First-principles data

1. PtAu2In in I-4m2: DFT (PBEsol) elastic stiffness constant C13 149.6 GPa, elastic stiffness constant C33 204.2 GPa, elastic stiffness constant C44 26.20 GPa, direction-averaged Drude plasma frequency 6.679 eV, ωp (basal plane) 5.817 eV, unscreened plasma frequency along c 8.132 eV
2. ordered Ga0.4Al0.6Sb in I-4m2: r2SCAN meta-GGA (remark: without LO-TO splitting) highest phonon wavenumber at q = 0 (without LO–TO splitting) 340 cm⁻¹
3. Tl2PdF3Br in Amm2: DFT (PBEsol) electron effective mass 0.83 mₑ
4. SrCaNCl in R-3m: WC (remark: doubtful) mh* (harmonic average over directions) 2.573 mₑ
5. LaLuNb2O8 in Cm, -1% isotropic strain within the (001) plane: PET-MAD-S 1.6 (machine-learned potential) E_strain 1.812 meV/atom, half-trace of the in-plane stress tensor (compression negative) -2.235 GPa
6. InAl2N3 in P3m1, +0.75% isotropic strain within the (10-10) plane: r²SCAN+D4 average high-frequency dielectric constant 5.177, directionally averaged long-wavelength refractive index 2.275
7. Zn3TeS2 in I2_12_12_1: PET-OMat-S (machine-learned potential) GH 30.13 GPa, Young's modulus E in the Hill approximation 77.98 GPa, Poisson's ratio from the Hill-averaged bulk and shear moduli 0.294, longitudinal wave velocity of the polycrystalline aggregate 4.472 km s⁻¹, transverse wave speed cT in a polycrystalline solid 2.415 km s⁻¹, elastic Debye temperature θD 291.9 K
8. Co2Ni4In2BC in I4/mmm: DFT (PBEsol) DOS near EF (about ±0.2 eV) 0.685 states/eV per atom, near-EF spin polarization -3.25 %, GH 72.89 GPa, Young's modulus E in the Hill approximation 195.3 GPa, elastic stiffness constant C11 288.3 GPa, elastic stiffness constant C12 200.7 GPa
9. Rb2PbF2Cl2 in I4/mmm, keeping the Cs2PbF2Cl2 lattice: HSE06 hybrid DFT wavenumber of the lowest-lying optical phonon at the Brillouin zone centre (negative if imaginary) -59.78 cm⁻¹
10. Ga4BAs5 in I-4m2, uniaxially strained by -2% along [100]: revPBE0 average volume per atom 21 A^3/atom
11. SrAsH in P2_1/m: AFQMC cohesive energy Ec 3.151 eV/atom
12. Co3CuAl2 in P4mm: MACE-MPA-0 (machine-learned potential) (remark: without LO-TO splitting) highest phonon wavenumber at q = 0 (without LO–TO splitting) 292 cm⁻¹